Task: estimate the DFT (PBE) result for the (010) face of Si2CGe [Cm, #8] (3.4 Å film).
Answer: surface energy per unit area 0.69 J/m2

Q: What does DFT (PBE) give for the (111) surface of Al3Zn [Pm-3m] (11.6 Å film)?
A: The surface energy per unit area is 0.75 J/m2.

Q: What does DFT (r2SCAN) give for the (10-10) surface of Pd3PtTe4 [P-3m1] (3.6 Å film) (remark: doubtful: it includes the strain energy of another functional's geometry)?
A: The surface energy per unit area is 0.32 J/m2.

Q: What does PET-OMat-S (machine-learned potential) give for the (11-20) face of HfMoCN [P3m1, #156] (4.5 Å film)?
A: The surface energy per unit area is 2.44 J/m2.

Q: What does PBE+SOC give for the (010) face of indium(I) iodide (InI) [Cmcm, #63] (12.5 Å film)?
A: The surface energy per unit area is 0.05 J/m2.

Q: What does PET-OMAD-S (machine-learned potential) give for the (110) face of Hf3TiC2N2 [P4mm, #99] (9.1 Å film)?
A: The surface energy per unit area is 1.55 J/m2.

Q: What does PET-MAD-S 1.6 (machine-learned potential) give for the (100) face of PdSn [Pnma, #62] (6.1 Å film)?
A: The surface energy per unit area is 1.21 J/m2.

Task: estimate the DFT (PBEsol) result for the (11-20) face of In2AsSb [P3m1, #156] (8.9 Å film).
Answer: surface energy per unit area 0.38 J/m2